First-principles data

r2SCAN+U+rVV10 gives VO [R3m] a total magnetic moment per atom of 0.00 Bohr magnetons per atom.

r2SCAN predicts that LaMn₄Sn₂ [Cmmm] has a total magnetic moment per atom of 0.00 Bohr magnetons per atom.

PBE gives L21 Ni₂VGa a total magnetic moment per atom of 0.00 Bohr magnetons per atom.

r2SCAN predicts that Cu₂Ge₂O₇ [C2/m] has a total magnetic moment per atom of 0.00 Bohr magnetons per atom.

r2SCAN predicts that SrBiO₂Cl [I4₁/amd] has a total magnetic moment per atom of 0.00 Bohr magnetons per atom.

r2SCAN predicts that LiBiCuO4 [Imma] (remark: the magnetic order is undecided) has a total magnetic moment per atom of 0.00 Bohr magnetons per atom.

PBE gives Ca₂AlSbO₆ [Fm-3m] a total magnetic moment per atom of 0.00 Bohr magnetons per atom.

r2SCAN+U+rVV10 predicts that Mn4PBr5 [C2/m] has a total magnetic moment per atom of 0.00 Bohr magnetons per atom.

r2SCAN predicts that Mg5Tl [R32] has a total magnetic moment per atom of 0.00 Bohr magnetons per atom.

PBE predicts that Ta₅AlGe₂ [I4/mcm] has a total magnetic moment per atom of 0.00 Bohr magnetons per atom.

r2SCAN gives TiFe [P6₃/mmc] a total magnetic moment per atom of 0.57 Bohr magnetons per atom.

r2SCAN+rVV10 predicts that BaBi₂Te₄ [I-42d] has a total magnetic moment per atom of 0.00 Bohr magnetons per atom.

PBE gives Ba₂CaAs₂ [Ibam] a total magnetic moment per atom of 0.00 Bohr magnetons per atom.

r2SCAN+D4 predicts that LaSeF [P6₃/mmc] has a total magnetic moment per atom of 0.00 Bohr magnetons per atom.

vdW-DF3-opt2 gives ScOBr [Pmmn] a total magnetic moment per atom of 0.00 Bohr magnetons per atom.

r2SCAN predicts that CaThN₂ [I4₁/amd] has a total magnetic moment per atom of 0.00 Bohr magnetons per atom.